According to transition-state theory on ωB97M-V//r²SCAN+rVV10, MoO2Cl2 adsorbed on a full inhibitor layer of acetic acid (bound by AcOH + OH* → C2H3O2* + H2O; 0.7 per nm²) on methylated amorphous SiO2 with 2.8 Si-CH3/nm² and 1.4 OH/nm² (model of SiOCH) (1.45 nm² cell) (remark: not checked against measurements; one patch of a glass that a learned potential made; the slab may have a lower form; with estimated vibrations) has a common logarithm of k_des in s⁻¹ for the molecularly adsorbed species leaving intact at 250 °C of 12.0 and a common logarithm of k_des in s⁻¹ for the molecularly adsorbed species leaving intact at 400 °C of 13.0.
At the transition-state theory on ωB97M-V//r²SCAN+rVV10 level, MoO2Cl2 adsorbed on a full inhibitor layer of butyltrihydroxysilane (bound by Si(nBu)(OH)3 + NH2* → SiC4H11O3* + NH3; 3.4 per nm²) on a-Si3N4 with an areal density of 4.3 per nm² for NH2 and 4.3 per nm² for NH (1.16 nm² cell) (remark: not checked against measurements; one patch of a glass that a learned potential made; the slab has a lower form; with estimated vibrations) shows a common logarithm of k_des in s⁻¹ for the molecularly adsorbed species leaving intact at 250 °C of 11.4 and a common logarithm of k_des in s⁻¹ for the molecularly adsorbed species leaving intact at 400 °C of 12.9.
At the transition-state theory on rev-vdW-DF2//r²SCAN+rVV10 level, tetrakis(tert-butoxo)hafnium adsorbed on a full inhibitor layer of butanal (bound by butanal → C4H7O* + ½ H2; 3.8 per nm²) on clean Ru(0001) surface (1.57 nm² cell) (remark: not checked against measurements; with estimated vibrations) shows a common logarithm of k_des in s⁻¹ for the molecularly adsorbed species leaving intact at 150 °C of 11.3.
According to transition-state theory on rev-vdW-DF2//r²SCAN+rVV10, H2 adsorbed on a full inhibitor layer of ethanethiol (bound by EtSH → C2H5S* + ½ H2; 6.1 per nm²) on clean Cu(111) surface (1.48 nm² cell) (remark: r2SCAN+rVV10 missed its lab check on layers' densities and losses) has a common logarithm of k_des in s⁻¹ for the molecularly adsorbed species leaving intact at 150 °C of 11.6, a common logarithm of k_des in s⁻¹ for the molecularly adsorbed species leaving intact at 250 °C of 11.5, a common logarithm of k_des in s⁻¹ for the molecularly adsorbed species leaving intact at 350 °C of 11.4 and a common logarithm of k_des in s⁻¹ for the molecularly adsorbed species leaving intact at 450 °C of 11.3.
At the transition-state theory on ωB97M-V//r²SCAN+rVV10 level, H2 adsorbed on a-HfO2 (6.7 OH/nm²) after dissociative adsorption of MoOCl4 into MoOCl3* and Cl* (1.19 nm² cell) (remark: not checked against measurements; one patch of a glass that a learned potential made; the precursor's own reaction is doubtful; the reference surface relaxed to a lower form) shows a common logarithm of k_des in s⁻¹ for the molecularly adsorbed species leaving intact at 150 °C of 11.9, a common logarithm of k_des in s⁻¹ for the molecularly adsorbed species leaving intact at 250 °C of 11.8, a common logarithm of k_des in s⁻¹ for the molecularly adsorbed species leaving intact at 350 °C of 11.7 and a common logarithm of k_des in s⁻¹ for the molecularly adsorbed species leaving intact at 450 °C of 11.6.